We ran DFT-r2SCAN on Mo4Al3 intermetallic (I4/mmm, No. 139) and found that its average net Bader charge per Mo atom is -0.58 e and its average net Bader charge per Al atom is 0.78 e.
We ran DFT-r2SCAN on the zirconium manganese nitride Zr3MnN (Cmcm, No. 63) and found that its average net Bader charge per Zr atom is 1.16 e, its average net Bader charge per Mn atom is -1.52 e and its average net Bader charge per N atom is -1.95 e.
We ran DFT-r2SCAN on Mg3Ir2In3 (P-62m) and found that its real part ε_1 of the complex permittivity for 633 nm light is -15 and its ε_2 at 633 nm is 14.
We ran r²SCAN+U on CoNb2O6 (C2/m) and found that its energy separation to the next valence band of the same spin is 0.13 eV.
When the potassium lanthanum indium bromide KLaIn2Br6 (R3, No. 146) is calculated with DFT-HSE06, the calculated minimum vertical gap between the valence and conduction bands is 4.19 eV and the calculated SOC-corrected band gap is 3.91 eV.
When the cesium thorium selenide Cs2Th2Se5 (Cmce, No. 64) is calculated with r²SCAN+rVV10, the Bader volume averaged over Cs sites is 38.3 Å^3, the Bader volume averaged over Th sites is 21.5 Å^3 and the Bader volume averaged over Se sites is 34.2 Å^3.
When Ca2FeIr2 intermetallic (Immm, No. 71) is calculated with DFT-r2SCAN, the net magnetic moment μ is 0.00 μB/atom.
We ran DFT-r2SCAN on the barium rhodium iridium boride BaRhIrB2 (I-4m2, No. 119) and found that its 2p-projected electron count per B site in the occupied bands is 2.5 and its occupied B 2p band center relative to the Fermi level is -3.89 eV.